Calculated properties

DFT-r2SCAN run on ordered CdGeAs₀.₅P₁.₅(301̄) surface [C2, monoclinic] (remark: on (30−1), C nearest to Ge, H to P) finished: r2SCAN activation energy for CH₄ dissociation from the gas phase = 1.316 eV, E_a(CH₄* dissociation, r2SCAN) = 1.43 eV, DFT-r2SCAN transition-state energy for bond cleavage in CH₄ = 1.32 eV
DFT-r2SCAN run on A15 SiW₃(111) surface finished: vacuum work function = 4.28 eV
DFT-r2SCAN run on O₈RbScW₂ [P3̄m1, trigonal], neutral Va_{W} defect, W-rich conditions finished: E_form = 13.00 eV
DFT-r2SCAN run on Ge₄Tm₂V₃ [Pnma, orthorhombic] finished: V/N = 17.1 Å3/atom
GW (G0W0@r2SCAN) run on Ca₂O₄Sn [Pbam, orthorhombic], start: r²SCAN finished: computed bandgap = 5.18 eV; vs expt.: band gap 5.05 eV
r2SCAN, with faces that a learned potential relaxed and DFT didn't run on O3-NaTiO2 [R-3m] finished: nanoparticle formation energy ΔE_f at a size of 5 nm, using slab models relaxed only with a machine-learned interatomic potential = -2.615 eV/atom
r2SCAN+rVV10 run on LiMg [Imma, orthorhombic] finished: V/N = 20.3 Å3/atom
r2SCAN+U run on Mg₈O₁₆V₅ [P1, triclinic] finished: ΔE_f = -2.78 eV/atom